First-principles data

- intermetallic PdCuSn$_4$ in No. 69, Cd on the Cu site, 1 out of 4: HSE06 electronic DOS in a window of about ±0.4 eV centered on the Fermi energy 0.350 states/eV per atom
- intermetallic CaPd$_6$Bi in No. 123, Zr on the Ca site, 1 out of 4: r2SCAN electronic DOS in a window of about ±0.4 eV centered on the Fermi energy 0.404 states/eV per atom
- CNSc$_3$Sn in No. 164: HSE06 (remark: doubtful) electronic DOS in a window of about ±0.4 eV centered on the Fermi energy 0.292 states/eV per atom
- palladium gold tin antimonide (Pd$_2$AuSnSb) in No. 156, Ga on the Sn site, 1 out of 6: r2SCAN+rVV10+SOC electronic DOS in a window of about ±0.4 eV centered on the Fermi energy 0.362 states/eV per atom
- La3Pt8Zn in Cm, neutral La vacancy (next to 1 La, 12 Pt and 3 Zn), 36-atom cell: PBEsol electronic DOS in a window of about ±0.4 eV centered on the Fermi energy 0.510 states/eV per atom
- C$_8$MoSi$_5$W$_2$ in No. 160, Ge on the C site (site 1 of 8), doped with 12.5% germanium: WC electronic DOS in a window of about ±0.4 eV centered on the Fermi energy 0.398 states/eV per atom
- intermetallic Y$_2$Ga$_3$Al$_3$ in No. 166: PBEsol electronic DOS in a window of about ±0.4 eV centered on the Fermi energy 0.359 states/eV per atom, polycrystalline shear modulus in the Voigt-Reuss-Hill approximation 43.41 GPa, polycrystalline Young's modulus (Hill) 109.1 GPa, elastic modulus C$_{11}$ 114.6 GPa, elastic modulus C$_{12}$ 50.06 GPa, elastic modulus C$_{13}$ 51.07 GPa
- intermetallic Mg$_6$Pd$_5$Sn in No. 12: PBEsol electronic DOS in a window of about ±0.4 eV centered on the Fermi energy 0.351 states/eV per atom
- intermetallic La$_3$Pd in No. 63, neutral vacancy on the Pd sublattice, simulation box of 24 atoms: HSE06 electronic DOS in a window of about ±0.4 eV centered on the Fermi energy 1.125 states/eV per atom
- TiNiAl2 in P3m1, Au substituting for Ni, 1 in 9: LDA electronic DOS in a window of about ±0.4 eV centered on the Fermi energy 0.701 states/eV per atom
- A15 AuV$_3$, Lu on the Au site, 1 out of 8: HSE06 electronic DOS in a window of about ±0.4 eV centered on the Fermi energy 0.755 states/eV per atom
- alpha-B$_2$Mo: HSE06 electronic DOS in a window of about ±0.4 eV centered on the Fermi energy 0.393 states/eV per atom
- zirconium telluride (Zr$_3$Te$_2$) in No. 139, Br on the Te site, 1 out of 10: BEEF-vdW electronic DOS in a window of about ±0.4 eV centered on the Fermi energy 0.720 states/eV per atom
- intermetallic TiMo$_8$ in No. 139, neutral Ti-on-Mo antisite (next to 6 Mo and 2 Ti), simulation box of 27 atoms: HISS electronic DOS in a window of about ±0.4 eV centered on the Fermi energy 0.422 states/eV per atom
- Cu2ZnSnSe3Te in Cm, In substituting for Zn, 1 in 4: r2SCAN electronic DOS in a window of about ±0.4 eV centered on the Fermi energy 0.180 states/eV per atom
- FeIr6Pt in P4/mmm: rMS-RPBEl electronic DOS in a window of about ±0.4 eV centered on the Fermi energy 1.094 states/eV per atom, degree of spin polarisation around E$_F$ 17.00 %, maximum local spin moment 2.931 μB
- Ca$_3$NTe in No. 221, neutral N interstitial, simulation box of 40 atoms: r2SCAN-L electronic DOS in a window of about ±0.4 eV centered on the Fermi energy 0.317 states/eV per atom
- intermetallic TaIrCo in No. 194, Nb on the Ta site, doped with 8.33% niobium: HSE06 electronic DOS in a window of about ±0.4 eV centered on the Fermi energy 0.497 states/eV per atom
- BaAlGe in P63/mmc, Rb substituting for Ba (site 1 of 2), 1 in 16: PBEsol electronic DOS in a window of about ±0.4 eV centered on the Fermi energy 0.500 states/eV per atom
- Cu$_2$GeSTe$_2$ in No. 8: BEEF-vdW electronic DOS in a window of about ±0.4 eV centered on the Fermi energy 0.318 states/eV per atom
- tungsten oxide (W$_3$O$_8$) in No. 13, Ta on the W site (site 1 of 2), 1 out of 12: r2SCAN electronic DOS in a window of about ±0.4 eV centered on the Fermi energy 0.373 states/eV per atom
- intermetallic ScHfZr$_6$ in No. 187, Ta on the Zr site (site 1 of 2), 1 out of 18: r2SCAN+SOC electronic DOS in a window of about ±0.4 eV centered on the Fermi energy 0.867 states/eV per atom
- Al$_5$InN$_4$P$_2$ in No. 8: optB88-vdW electronic DOS in a window of about ±0.4 eV centered on the Fermi energy 0.043 states/eV per atom
- lanthanum indium nitride (La$_9$In$_3$N$_2$) in No. 164, Pb on the In site (site 2 of 2), 1 out of 6: HSE06 electronic DOS in a window of about ±0.4 eV centered on the Fermi energy 0.613 states/eV per atom
- intermetallic ScZr$_2$Fe in No. 99, Hf on the Zr site (13-fold site), 1 out of 16: MS-B86bl electronic DOS in a window of about ±0.4 eV centered on the Fermi energy 0.856 states/eV per atom
- intermetallic Ta$_3$Cr in No. 123: vdW-DF2 electronic DOS in a window of about ±0.4 eV centered on the Fermi energy 1.166 states/eV per atom
- Sn4S3Se3Te2 in Pm: rev-vdW-DF2 electronic DOS in a window of about ±0.4 eV centered on the Fermi energy 0.286 states/eV per atom
- MnFe6Co in I4/mmm, neutral Fe vacancy (next to 2 Co, 4 Fe and 2 Mn), 32-atom cell: r2SCAN electronic DOS in a window of about ±0.4 eV centered on the Fermi energy 0.666 states/eV per atom, degree of spin polarisation around E$_F$ -55.99 %, net magnetic moment of the simulation cell (spin only) 83.35 μB, maximum local spin moment 3.604 μB
- Ti2NbTaCo4Si4 in Pmm2: HISS electronic DOS in a window of about ±0.4 eV centered on the Fermi energy 0.423 states/eV per atom
- barium iridium oxide (BaIrO$_3$) in No. 15: HSE06 electronic DOS in a window of about ±0.4 eV centered on the Fermi energy 0.408 states/eV per atom
- intermetallic La$_2$YPt$_2$ in No. 127: r2SCAN electronic DOS in a window of about ±0.4 eV centered on the Fermi energy 0.911 states/eV per atom
- titanium vanadium silicide (TiV$_2$Si$_6$) in No. 21, Nb on the vanadium site, 1 out of 8: PBEsol electronic DOS in a window of about ±0.4 eV centered on the Fermi energy 0.369 states/eV per atom